Computed values

monoclinic AlCuSTe in #9, (001) in-plane biaxial strain of +1% by DFT-PBEsol (remark: doubtful) → static dielectric constant κ 10.9
rhombohedral CoIn2NiSb2 in #160 by PET-OMat-S (machine-learned potential) → stiffness matrix element C44 42.21 GPa, polycrystalline Poisson's ratio ν (Hill average) 0.313, longitudinal wave velocity of the polycrystalline aggregate 4.100 km s⁻¹, polycrystalline shear wave velocity 2.140 km s⁻¹, Debye temperature from elastic constants 261.8 K
Mg2CdZn2O5 in R-3m, +0.75% uniaxial strain along [1-100] by BEEF-vdW → ΔE vs. the undeformed cell 0.290 meV per atom, uniaxial normal stress (compression negative) 1.349 GPa
CaCu2SiSe4 in I-42m by r2SCAN+D4 → static dielectric constant κ 10.4